Simulation summary

PBEsol on r2SCAN geometries predicts that Ir on Zr's site in amorphous ZrB2 (mean over sites) (remark: not checked against measurements; a learned potential made the glass; some hops don't start from their lowest state; some hops differ from the host atom's; sites were chosen for an easy hop of the host's atom) has a binding energy to a neighbouring Zr vacancy (positive if they attract) of 0.15 eV and an activation energy of the vacancy hop relative to Zr's own (barrier difference less binding) of 0.23 eV.